Calculated properties

With PBEsol, Reuss's bound at 300 K, we obtain for Ga5Si11As4 (P-4m2) a bulk modulus in the Reuss approximation at 300 K calculated with the PBEsol functional of 78.8 GPa.

Calculations on Tm2Cd5Zn2 (C2/m, monoclinic) with PBEsol, Reuss's bound at 300 K yield a bulk modulus in the Reuss approximation at 300 K calculated with the PBEsol functional of 67 GPa.